First-principles data

formula	space group	system	method	surface energy [J/m²]
Rb4SSe	R-3m	(11-20) surface, 5.5 Å film	r2SCAN	0.23